Simulation summary

We ran HSE06 on V_In-V_O in monoclinic ZnGaInO4 (P2/m, #10) (Ga and Zn ordered in rows, charge 0, spin 1/2, on the In site with 6 O at a mean 2.19 Å and the O site with 3 In and 1 Zn at a mean 2.12 Å, about Cs symmetry, nucleus: Zn with 5 O at 1.97 to 2.20 Å, 2.02 Å from the atom with the most spin) (remark: the isotropic part lacks core polarization) and found that its ⁶⁷Zn Fermi contact parameter a is -17.5 MHz and its ⁶⁷Zn dipolar hyperfine coupling T (A∥ = a_iso + 2T) is 1.99 MHz.
We ran PBEsol on HSE06 geometries on the C_O defect in ZnO (charge 0, spin 1, about C1 symmetry, nucleus: Zn with 3 O at 1.96 to 2.00 Å and 1 C at 2.01 Å, 2.01 Å from the atom with the most spin) (remark: the isotropic part lacks core polarization) and found that its ⁶⁷Zn Fermi contact parameter a is 13.6 MHz and its ⁶⁷Zn dipolar hyperfine coupling T (A∥ = a_iso + 2T) is 4.67 MHz.